{"compound": "Ti-site co-substituted α-PbO2-type TiO2 (2 Ga + 1 W, 16-f.u. cell)", "system": "lowest-energy configuration found, zero stress, space group P1", "method": "r2SCAN+rVV10", "remark": "not checked against measurements; the α-PbO2-type cell's phonons weren't tested", "shortest crystallographic axis length [Å]": 4.534, "middle lattice parameter [Å]": 4.895, "largest of the lattice constants a, b and c [Å]": 5.508, "cell volume divided by the number of formula units [Å³]": 30.56, "maximum displacement d_max from ideal sites [Å]": 0.12}